Within r2SCAN meta-GGA, KY3F10 [Fm-3m, cubic] is found to have a static dielectric constant of 9. Bi6MnSe10 [R-3m] was studied in r2SCAN+rVV10 and PBEsol+U, where its static dielectric constant equals 53. Au3Sb2F18 [P21/c] was studied in r2SCAN+rVV10 and HSE06, where its static dielectric constant equals 5. Within r2SCAN meta-GGA, Mg2FeH6 [Fm-3m] is found to have a static dielectric constant of 16.